## tetragonal AgZrSi2 (P4/nmm), sheared by +1.8% between the [110] and [001] axes
GGA-PBEsol results
average nearest-neighbor distance: 2.671 Å
minimum first-shell distance around Zr: 2.742 Å
maximum first-shell Zr–neighbour separation r_max: 2.819 Å

## arsenic(III) telluride, 2D sheet, biaxial in-plane strain ε = +1.2%
r²SCAN results
average nearest-neighbor distance: 2.697 Å
distance between the outermost atomic planes: 6.041 Å
minimum first-shell distance around As: 2.614 Å
maximum first-shell As–neighbour separation r_max: 2.990 Å

## monoclinic SnGe2N4 (Pm), under uniaxial strain of -2.25% in the [100] direction, other dimensions fixed
GGA-PBE results
average nearest-neighbor distance: 1.887 Å
minimum first-shell distance around Sn: 1.989 Å
maximum first-shell Sn–neighbour separation r_max: 2.047 Å

## WNbS4, 2D sheet
GGA-PBEsol results
average nearest-neighbor distance: 2.411 Å
distance between the outermost atomic planes: 3.129 Å
length of lattice vector a: 3.234 Å
lattice parameter b: 5.611 Å
average nearest-neighbor distance at the 3-coordinate S site: 2.427 Å

## Hf2ZrSe5Te (Cm), +3% biaxial strain in the (100) plane, other dimensions held
PBE+D3(BJ) results
average nearest-neighbor distance: 2.697 Å
minimum first-shell distance around Se: 2.654 Å
maximum first-shell Se–neighbour separation r_max: 2.724 Å

## trigonal CuAu2Ge3 (P-3m1), (0001) biaxial strain, ε_∥ = +1.5%, ε_⊥ = 0
GGA-PBE results
average nearest-neighbor distance: 2.645 Å
minimum first-shell distance around Ge: 2.610 Å
maximum first-shell Ge–neighbour separation r_max: 2.766 Å

## orthorhombic ordered InP0.25As0.5Sb0.25 (Amm2), sheared by +6.75% between the [001] and [100] axes
GGA-PBEsol results
average nearest-neighbor distance: 2.611 Å
minimum first-shell distance around As: 2.612 Å
maximum first-shell As–neighbour separation r_max: 2.691 Å

## hexagonal trititanium aluminide (P63/mmc), sheared by +3.6% between the [0001] and [1-100] axes
r²SCAN results
average nearest-neighbor distance: 2.802 Å
minimum first-shell distance around Ti: 2.801 Å
maximum first-shell Ti–neighbour separation r_max: 2.947 Å